- H-covered Si(110), reaction CH3(g) + H* → CH4(g) (abstraction by a radical) at a surface Si atom, 1.25 nm² cell: HSE06-D3(BJ)//r2SCAN+rVV10 with a ωB97M-V cluster correction (remark: not checked against measurements) adsorption energy before reaction (negative if bound) -0.12 eV, reaction energy (from the separated reactants to the separated products) -1.24 eV, reaction energy (from the separated reactants to the adsorbed products, before desorption) -1.34 eV, desorption energy of the gaseous product 0.11 eV